Calculated properties

| Compound | Theory | Remark | log10 of the high-pressure-limit rate constant (cm³ molecule⁻¹ s⁻¹) at 100 °C | log10 of the high-pressure-limit rate constant (cm³ molecule⁻¹ s⁻¹) at 200 °C | log10 of the high-pressure-limit rate constant (cm³ molecule⁻¹ s⁻¹) at 300 °C | log10 of the high-pressure-limit rate constant (cm³ molecule⁻¹ s⁻¹) at 400 °C |
|---|---|---|---|---|---|---|
| exchange reaction Sn(CH3)4(g) + SiH2Cl2(g) → Sn(CH3)3Cl(g) + SiH2ClCH3(g) | transition-state theory with Eckart tunneling on ωB97M-V//ωB97X-D3(BJ) | not checked against measurements; part of the path wasn't followed, so the barrier may be higher | -36.2 | -31.7 | -28.7 | -26.6 |